At the r2SCAN+U level, InMoO4 in P21/c shows a mean Bader charge (In) of 2.03 e, a mean Bader charge (Mo) of 2.69 e and a mean Bader charge (O) of -1.18 e.